At the a learned potential, harmonic, on a structure that the potential relaxed and DFT didn't level, Y2O2(O2) (space group C2/m) shows a minimum optical mode frequency at Γ from a machine-learning force field (MLFF, imaginary modes negative) of 141 cm^-1, a MLIP highest zone-center phonon frequency without the non-analytical correction of 907 cm^-1, a lowest phonon frequency at cell-doubling wavevectors from a machine-learning potential (negative if imaginary) of 84 cm^-1, a wavenumber of the largest imaginary mode from a machine-learned force field (written as negative, 0 if absent) of 0 cm^-1, a highest phonon wavenumber calculated with a machine-learning force field of 907 cm^-1 and a MLIP-predicted mean phonon wavenumber of 354 cm^-1. According to DFT-r2SCAN, Fe2Co2Ge (space group R-3m) has a volume per atom of 12 Å^3/atom.